rhombohedral Ba1 Ga1 La1 O6 Tc1 (No. 146)
functional: HSE
theoretical minimum direct band gap: 2.93 eV
density ρ: 7.21 g/cc
decomposition energy (negative if stable): 68 meV/atom

monoclinic Br3 Ge1 Rb5 Zn1 (No. 15)
functional: r²SCAN
theoretical minimum direct band gap: 0.62 eV

orthorhombic Cu1 Fe1 La2 O6 (No. 31)
functional: r2SCAN+U
theoretical minimum direct band gap: 0.94 eV

triclinic Ca3 Ge4 O18 Sr3 Ti2 (No. 1)
functional: HSE
theoretical minimum direct band gap: 4.59 eV
theoretical E$_g$ (with SOC): 4.59 eV

monoclinic Cu1 F7 Ni1 (No. 15)
functional: HSE
theoretical minimum direct band gap: 1.81 eV

tetragonal O5 V4 (No. 87)
functional: HSE
theoretical minimum direct band gap: 1.69 eV
density ρ: 5.24 g/cc
decomposition energy (negative if stable): 15 meV/atom

hexagonal As1 Cl5 Li8 (No. 187)
functional: HSE
theoretical minimum direct band gap: 2.59 eV
theoretical E$_g$ (with SOC): 2.50 eV

anatase HfO2 (I41/amd)
functional: r²SCAN
theoretical minimum direct band gap: 5.28 eV
measured: HfO2 (phase not stated): smallest direct gap = 5.9 eV

tetragonal Ca1 Cu1 O2 (No. 141)
functional: r2SCAN+U
theoretical minimum direct band gap: 2.12 eV

cubic As1 Bi3 Mg6 (No. 206)
functional: HSE
theoretical minimum direct band gap: 1.05 eV

rhombohedral In3 S6 Sc1 (No. 146)
functional: r2SCAN+rVV10
theoretical minimum direct band gap: 2.03 eV

trigonal B6 F40 Mg3 Si4 (No. 147)
functional: HSE
theoretical minimum direct band gap: 10.36 eV